Simulation summary

Task: estimate the DFT (r2SCAN) result for hexagonal titanium aluminum oxide (Ti2AlO) [P63/mmc].
Answer: real part of the dielectric function at 633 nm 10 and dielectric loss factor ε″ at 633 nm wavelength 22